Calculated properties

transition-state theory on r²SCAN+rVV10 predicts that the reaction O-H* + MoO2Cl2 → O-MoO2Cl* + HCl at a full inhibitor layer of trimethoxy(propyl)silane (bound by Si(nPr)(OMe)3 + H* → SiC5H13O2* + CH4O; 2.8 per nm²) on amorphous SiO2 with 4.1 OH per nm² (1.45 nm² cell, gas at 10 Pa) (remark: not checked against measurements; one patch of a glass that a learned potential made; the slab has a lower form; with estimated vibrations) has a log10 of the net turnover frequency in s⁻¹ at 250 °C, neglecting competing reactions of -9.7, a log10 of the net turnover frequency in s⁻¹ at 400 °C, neglecting competing reactions of -7.8 and a log10 of the net turnover frequency in s⁻¹ at 550 °C, neglecting competing reactions of -6.6.
transition-state theory on rev-vdW-DF2//r²SCAN+rVV10 predicts that the reaction Hf(NMe2)4 → HfC8H24N4(H)* (in which the surface's O-H bond parts, with what it took from the surface in brackets; Hf(NMe2)4 = tetrakis(dimethylamido)hafnium) at a full inhibitor layer of 3-hexyne (bound by hexyne + H* → C6H11*; 2.5 per nm²) on amorphous HfO2 with 6.7 OH per nm² (1.19 nm² cell, gas at 10 Pa) (remark: not checked against measurements; a product has no bond to the surface, and might desorb; one patch of a glass that a learned potential made; the product can fall back, so it assumes a further step that takes 1 s; with estimated vibrations) has a log10 of the net turnover frequency in s⁻¹ at 150 °C, neglecting competing reactions of -20.0, a log10 of the net turnover frequency in s⁻¹ at 250 °C, neglecting competing reactions of -20.1 and a log10 of the net turnover frequency in s⁻¹ at 350 °C, neglecting competing reactions of -20.2.
transition-state theory on rev-vdW-DF2//r²SCAN+rVV10 predicts that the reaction RuO4 → RuO3* + O* at a full inhibitor layer of isopropanol (bound by iPrOH → C3H7O* + ½ H2; 5.0 per nm²) on bare (100) face of TiN (1.78 nm² supercell, gas pressure 10 Pa) (remark: not checked against measurements; from a constrained structure, not a true saddle; its electronic state is in doubt; other bonds change too; the product can fall back, so it assumes a further step that takes 1 s; with estimated vibrations) has a log10 of the net turnover frequency in s⁻¹ at 150 °C, neglecting competing reactions of -7.5, a log10 of the net turnover frequency in s⁻¹ at 250 °C, neglecting competing reactions of -5.9 and a log10 of the net turnover frequency in s⁻¹ at 350 °C, neglecting competing reactions of -4.8.
transition-state theory on ωB97M-V//r²SCAN+rVV10 predicts that the reaction [C5H7O2]* + HfI4 → I* + [C5H7O2]HfI3 at a full inhibitor layer of acetylacetone (enol) (bound by Hacac + NH2* → C5H7O2* + NH3; 3.4 per nm²), less one molecule per cell, on amorphous Si3N4 surface with 4.3 NH2 nm⁻² and 4.3 NH nm⁻² (1.16 nm² supercell, gas pressure 10 Pa) (remark: not checked against measurements; its edge-sharing tetrahedra may be unusually reactive; one patch of a glass that a learned potential made; the slab has a lower form; with estimated vibrations) has a log10 of the net turnover frequency in s⁻¹ at 150 °C, neglecting competing reactions of -10.3, a log10 of the net turnover frequency in s⁻¹ at 250 °C, neglecting competing reactions of -5.9 and a log10 of the net turnover frequency in s⁻¹ at 350 °C, neglecting competing reactions of -3.5.
transition-state theory on rev-vdW-DF2//r²SCAN+rVV10 predicts that the reaction [C2H3O2]* + Ru(tmm)(CO)3 → [C2H3O2]Ru(tmm)(CO)2* + CO (Ru(tmm)(CO)3 = tricarbonyl(trimethylenemethane)ruthenium) at a full inhibitor layer of acetic acid (bound by AcOH → C2H3O2* + ½ H2; 7.6 per nm²), less one molecule per cell, on bare Ru(0001) (1.57 nm² cell, gas at 10 Pa) (remark: not checked against measurements; an unconfirmed saddle; with estimated vibrations) has a log10 of the net turnover frequency in s⁻¹ at 150 °C, neglecting competing reactions of -25.5, a log10 of the net turnover frequency in s⁻¹ at 250 °C, neglecting competing reactions of -20.9 and a log10 of the net turnover frequency in s⁻¹ at 350 °C, neglecting competing reactions of -17.7.
transition-state theory on HSE06-D3(BJ)//r²SCAN+rVV10 predicts that the reaction BuSH → SBu* + H* (by S-H scission, opening one of the surface's Si-N bonds; BuSH = butanethiol) on amorphous Si2N2O slab bearing NH2 (1.7 nm⁻²), OH (3.4 nm⁻²) and NH (3.4 nm⁻²) (1.18 nm² supercell, gas pressure 10 Pa) (remark: r2SCAN+rVV10 missed its lab check on sticking probabilities; its edge-sharing tetrahedra may be unusually reactive; one patch of a glass that a learned potential made; the product can fall back, so it assumes a further step that takes 1 s; the slab has a lower form; with estimated vibrations) has a log10 of the net turnover frequency in s⁻¹ at 150 °C, neglecting competing reactions of -11.5, a log10 of the net turnover frequency in s⁻¹ at 250 °C, neglecting competing reactions of -9.5, a log10 of the net turnover frequency in s⁻¹ at 350 °C, neglecting competing reactions of -8.4 and a log10 of the net turnover frequency in s⁻¹ at 450 °C, neglecting competing reactions of -8.9.
transition-state theory on rev-vdW-DF2//r²SCAN+rVV10 predicts that the reaction [C2H3O2]* + HfCl4 → Cl* + [C2H3O2]HfCl3* at a full inhibitor layer of acetic acid (bound by AcOH + OH* → C2H3O2* + H2O; 4.1 per nm²), less one molecule per cell, on amorphous TiO2 with 4.1 OH per nm² (1.46 nm² cell, gas at 10 Pa) (remark: not checked against measurements; one patch of a glass that a learned potential made; the product can fall back, so it assumes a further step that takes 1 s; with estimated vibrations) has a log10 of the net turnover frequency in s⁻¹ at 150 °C, neglecting competing reactions of 1.1, a log10 of the net turnover frequency in s⁻¹ at 250 °C, neglecting competing reactions of -1.4 and a log10 of the net turnover frequency in s⁻¹ at 350 °C, neglecting competing reactions of -3.4.
transition-state theory on optB88-vdW//r²SCAN+rVV10 predicts that the reaction O-H* + SiMe3(NMe2) → O-SiMe3* + HNMe2 (SiMe3(NMe2) = (dimethylamino)trimethylsilane) on hydroxylated wurtzite ZnO(0001), with 5.6 bridging OH per nm² (1.08 nm² cell, gas at 10 Pa) (remark: r2SCAN+rVV10 missed its lab check on sticking probabilities; a lower path may exist; includes a rearrangement of the surface; the polar slab has an unscreened field; with estimated vibrations) has a log10 of the net turnover frequency in s⁻¹ at 150 °C, neglecting competing reactions of -3.5, a log10 of the net turnover frequency in s⁻¹ at 250 °C, neglecting competing reactions of -3.4, a log10 of the net turnover frequency in s⁻¹ at 350 °C, neglecting competing reactions of -3.4 and a log10 of the net turnover frequency in s⁻¹ at 450 °C, neglecting competing reactions of -3.4.
transition-state theory on HSE06-D3(BJ)//r²SCAN+rVV10 gives the reaction O-[C3H9Si]* + HfCl4 → O-HfCl3* + [C3H9Si]Cl at a full inhibitor layer of (dimethylamino)trimethylsilane (bound by SiMe3(NMe2) + H* → SiC3H9* + C2H7N; 2.8 per nm²), less one molecule per cell, on Cu native-oxide surrogate, Cu2O(100) with 5.6 bridging OH per square nanometer (1.43 nm² supercell, gas pressure 10 Pa) (remark: not checked against measurements; with estimated vibrations) a log10 of the net turnover frequency in s⁻¹ at 150 °C, neglecting competing reactions of -14.7, a log10 of the net turnover frequency in s⁻¹ at 250 °C, neglecting competing reactions of -9.4 and a log10 of the net turnover frequency in s⁻¹ at 350 °C, neglecting competing reactions of -6.1.
transition-state theory on r²SCAN+rVV10 gives the reaction O-H* + HfCl4 → O-HfCl3* + HCl at a full inhibitor layer of acetylacetone (enol) (bound by Hacac + OH* → C5H7O2* + H2O; 3.0 per nm²), less one molecule per cell, on m-ZrO2(-111) hydroxylated with 4.5 bridging OH nm⁻² (1.33 nm² supercell, gas pressure 10 Pa) (remark: not checked against measurements; a lower path may exist; from a constrained structure, not a true saddle; the reference layer relaxed to a lower form; the top may be a constrained point on the way into the layer; with estimated vibrations) a log10 of the net turnover frequency in s⁻¹ at 150 °C, neglecting competing reactions of 2.3, a log10 of the net turnover frequency in s⁻¹ at 250 °C, neglecting competing reactions of 3.9 and a log10 of the net turnover frequency in s⁻¹ at 350 °C, neglecting competing reactions of 4.1.
transition-state theory on r²SCAN+rVV10 predicts that the reaction MoOCl4 → MoOCl3* + Cl* at a full inhibitor layer of butanal (bound by butanal → C4H7O* + ½ H2; 5.9 per nm²) on pristine Mo(110) (1.54 nm² supercell, gas pressure 10 Pa) (remark: not checked against measurements; an unconfirmed saddle; each molecule is taken to wait as the bound ion; the adsorbed precursor is ionized, so this holds only at about one per cell; the inhibitors move aside, over an unknown barrier; the product can fall back, so it assumes a further step that takes 1 s; with estimated vibrations) has a log10 of the net turnover frequency in s⁻¹ at 250 °C, neglecting competing reactions of -9.5, a log10 of the net turnover frequency in s⁻¹ at 400 °C, neglecting competing reactions of -7.6 and a log10 of the net turnover frequency in s⁻¹ at 550 °C, neglecting competing reactions of -7.1.
transition-state theory on rev-vdW-DF2//r²SCAN+rVV10 gives the reaction MoCl5 → MoCl4* + Cl* on OH-terminated disordered RuO2 layer on Ru(0001) at 3.8 OH/nm², modelling native ruthenium oxide (1.57 nm² supercell, gas pressure 10 Pa) (remark: this method missed its lab check on sticking probabilities; a lower path may exist; includes a change of the surface's moments; includes a rearrangement of the surface; its electronic state is in doubt; one patch of a glass that a learned potential made; other bonds change too; the product can fall back, so it assumes a further step that takes 1 s) a log10 of the net turnover frequency in s⁻¹ at 150 °C, neglecting competing reactions of 0.0, a log10 of the net turnover frequency in s⁻¹ at 250 °C, neglecting competing reactions of -0.1, a log10 of the net turnover frequency in s⁻¹ at 350 °C, neglecting competing reactions of -0.1 and a log10 of the net turnover frequency in s⁻¹ at 450 °C, neglecting competing reactions of -0.4.
transition-state theory on HSE06-D3(BJ)//r²SCAN+rVV10 predicts that the reaction MoOF4 → MoOF3* + F* at a full inhibitor layer of (dimethylamino)trimethylsilane (bound by SiMe3(NMe2) + H* → SiC3H9* + C2H7N; 2.7 per nm²), less one molecule per cell, on amorphous Al2O3 with 7.2 OH per nm² (1.11 nm² cell, gas at 10 Pa) (remark: not checked against measurements; no saddle was found; one patch of a glass that a learned potential made; the product can fall back, so it assumes a further step that takes 1 s; the products lie above the transition state; the slab has a lower form; with estimated vibrations) has a log10 of the net turnover frequency in s⁻¹ at 250 °C, neglecting competing reactions of -5.0, a log10 of the net turnover frequency in s⁻¹ at 400 °C, neglecting competing reactions of -6.6 and a log10 of the net turnover frequency in s⁻¹ at 550 °C, neglecting competing reactions of -7.9.
transition-state theory on r²SCAN+rVV10 gives the reaction HfCp(NMe2)3 → Hf(C5H5)(NMe2)2* + NMe2* (HfCp(NMe2)3 = (cyclopentadienyl)tris(dimethylamido)hafnium) at a full inhibitor layer of 1,3-dimethylimidazol-2-ylidene (bound by IMe → C5H7N2* + ½ H2; 3.4 per nm²) on pristine Cu(111) (1.48 nm² supercell, gas pressure 10 Pa) (remark: not checked against measurements; a surface atom is drawn up, over an unknown barrier; from a constrained structure, not a true saddle; the final products' energy is unknown; with estimated vibrations) a log10 of the net turnover frequency in s⁻¹ at 150 °C, neglecting competing reactions of -41.0, a log10 of the net turnover frequency in s⁻¹ at 250 °C, neglecting competing reactions of -34.2 and a log10 of the net turnover frequency in s⁻¹ at 350 °C, neglecting competing reactions of -29.6.
transition-state theory on optB88-vdW//r²SCAN+rVV10 predicts that the reaction Si-H* + TiBr4 → Si-Br* + TiHBr3 on Si(100) (2×1) reconstructed surface with every dimer atom capped by one H (1.18 nm² supercell, gas pressure 10 Pa) (remark: r2SCAN+rVV10 missed its lab check on sticking probabilities) has a log10 of the net turnover frequency in s⁻¹ at 150 °C, neglecting competing reactions of -7.8, a log10 of the net turnover frequency in s⁻¹ at 250 °C, neglecting competing reactions of -6.5, a log10 of the net turnover frequency in s⁻¹ at 350 °C, neglecting competing reactions of -5.5 and a log10 of the net turnover frequency in s⁻¹ at 450 °C, neglecting competing reactions of -4.8.
transition-state theory on rev-vdW-DF2//r²SCAN+rVV10 predicts that the reaction MoCl5 → MoCl4* + Cl* at a full inhibitor layer of 1,3-dimethylimidazol-2-ylidene (bound by IMe → C5H7N2* + ½ H2; 3.4 per nm²) on pristine W(110) (1.48 nm² supercell, gas pressure 10 Pa) (remark: not checked against measurements; an unconfirmed saddle; the inhibitors move aside, over an unknown barrier; the product can fall back, so it assumes a further step that takes 1 s; with estimated vibrations) has a log10 of the net turnover frequency in s⁻¹ at 250 °C, neglecting competing reactions of 4.1, a log10 of the net turnover frequency in s⁻¹ at 400 °C, neglecting competing reactions of 4.0 and a log10 of the net turnover frequency in s⁻¹ at 550 °C, neglecting competing reactions of 3.6.